Sb2Te3 (antimony tritelluride) (R-3m), isolated sheet, layer number N = 1
functional: r2SCAN+rVV10
remark: doubtful: it includes the strain energy of another functional's geometry
formation enthalpy: -0.07 eV atom⁻¹

As3Be4Ca2P (Cm)
functional: DFT-PBE
P–neighbour distance averaged over the 4 closest atoms: 2.260 Å
As–neighbour distance averaged over the 4 closest atoms: 2.327 Å

IrRu (P-6m2)
functional: DFT-PBE
N(E) within ~0.2 eV of EF: 0.868 states/eV per atom
mean Fermi speed: 5.607 10⁵ m/s

B3 aluminum arsenide (110), 8.1-Å-thick slab
functional: DFT-HSE06
computed direct gap Eg,dir: 2.396 eV
experiment: bulk AlAs (zincblende, F-43m): smallest direct gap 3.1 eV (low temperature)

CrFeRh2 (110) (Pmmm), 4.2-Å-thick slab
functional: DFT-PBEsol
remark: doubtful
N(E) within ~0.2 eV of EF: 1.059 states/eV per atom
electron spin polarization in an energy window around EF: -33.18 %
maximum local spin moment: 2.763 μB

ordered Cd0.5Zn0.5Se (11-20) (R3m), 6.1-Å-thick slab
functional: revPBE
remark: doubtful: it includes the strain energy of another functional's geometry
surface formation energy: 0.24 J/m^2

OsO3 (osmium trioxide) (Pm-3m), Cl replacing O, 1/24 substitution
functional: DFT-PBE
lattice constant a: 3.749 Å
mean dopant–neighbour distance over the 2 closest atoms: 2.305 Å
atomic volume change ΔΩ/Ω0: -0.697 %

ordered In0.75Ga0.25S (P3m1)
functional: PBE+D3(BJ)
formation enthalpy: -0.60 eV atom⁻¹

C2SiTi (P6_3mc), neutral missing C atom (next to 3 Si and 1 Ti), 32 atoms per supercell
functional: DFT-PBEsol
average outward relaxation of the first-neighbor shell around the defect: 0.022 Å
greatest distance moved by any host atom: 0.210 Å

AlGa2InO8Zn2 (Pm)
functional: PBE+D3(BJ)
conduction-band effective mass: 0.23 m0

rhombohedral nickel carbide, Au replacing Ni, 1/24 substitution
functional: DFT-PBEsol
N(E) within ~0.4 eV of EF: 0.569 states/eV per atom

InAlB2P4 (R3m), neutral In vacancy, 32-atom cell, from the pure elements
functional: PET-OMat-S (machine-learned potential)
defect formation energy: -0.56 eV

MnO3Zr (R-3), neutral interstitial H, 40 atoms per supercell
functional: optB86b-vdW
remark: doubtful
computed widest gap in the density of states around EF: 0.618 eV

hcp Cu (P63/mmc), (0001) surface, 8.3 Å film
functional: PBE+D3
computed band-gap energy: 0.00 eV
experiment: bulk Cu (phase not stated): band gap 0 eV (a metal, no gap)

Li2TaNbO6 (R3), Hg substituting for Li (site 2 of 2), 1 in 8
functional: MACE-MPA-0 (machine-learned potential)
energy of substitution: 4.71 eV

Ag3Co3Sn2 (Pmm2)
functional: DFT-PBEsol
computed band-gap energy: 0.00 eV

SrPdPt (Imma)
functional: DFT-PBEsol
N(E) within ~0.4 eV of EF: 0.520 states/eV per atom
SrPt2–SrPd2 mixing energy (Fd-3m endmembers as reference): -6.005 meV atom⁻¹

InO3Sc (001) (C2/m), 6.6-Å-thick slab
functional: DFT-PBEsol
conduction band minimum below the vacuum level: 3.82 eV

AgAl12Au2CuLa4 (I4mm)
functional: DFT-r2SCAN
remark: doubtful: it includes the strain energy of another functional's geometry
La2AuAgAl6–La2AuCuAl6 mixing energy (P4mm endmembers as reference): -1.255 meV atom⁻¹

zinc blende ZnS (F-43m)
functional: DFT (LDA)
lattice constant a: 5.294 Å
experiment: a = 5.41 Å (cubic, 300 K)

IrPdSi2 (Pmn2_1)
functional: DFT-r2SCAN
remark: doubtful: it includes the strain energy of another functional's geometry
formation enthalpy: -0.66 eV atom⁻¹

P-gold monobromide
functional: PBE+D3(BJ)
conduction-band effective mass: 0.72 m0

As2Se3 (arsenic(III) selenide) (R-3m), isolated sheet, layer number N = 1
functional: DFT (LDA)
formation enthalpy: -0.10 eV atom⁻¹

ordered Si0.5Ge0.25Sn0.25 (P-6m2)
functional: DFT (LDA)
remark: doubtful
N(E) within ~0.4 eV of EF: 0.117 states/eV per atom

GaIn3SSe3 (P3m1), As replacing S, 1/4 substitution
functional: PBE+D3(BJ)
remark: doubtful: the moment doesn't fit the electron count, so bands are partly filled on this k-mesh
cell spin magnetic moment: 0.556 μB
maximum local spin moment: 0.062 μB

pyrite-type ruthenium disulphide (Pa-3), neutral missing S atom, 24-atom host supercell, Ru-rich regime
functional: DFT-PBEsol
defect formation energy: 2.94 eV

AsBiNi2 (P-6m2)
functional: DFT-PBEsol
formation enthalpy: -0.13 eV atom⁻¹

Se2TaTe2W (P3m1), Bi replacing Se (next to 3 Ta), +2% (0001) epitaxial strain, dopant fraction 1/8
functional: rev-vdW-DF2
energy of substitution: 2.23 eV

pyrite-type gold diantimonide (001), 6.7-Å-thick slab
functional: DFT-PBEsol
mean NN distance: 2.708 Å
vertical distance between the film's topmost and bottommost nuclei: 4.914 Å
min. internuclear distance: 2.705 Å

NbP (niobium phosphide) (I4_1md), Ti replacing Nb, 1/18 substitution
functional: PET-OMat-S (machine-learned potential)
energy of substitution: -0.21 eV

GaInN4Y2 (P-42m), neutral interstitial H, 32 atoms per supercell
functional: DFT-PBE
greatest distance moved by any host atom: 0.233 Å

MgO2Sn (Pm), neutral missing O atom (site 4 of 6), relative to the pure elements, supercell of 24 atoms
functional: PBE+D3(BJ)
defect formation energy: 5.95 eV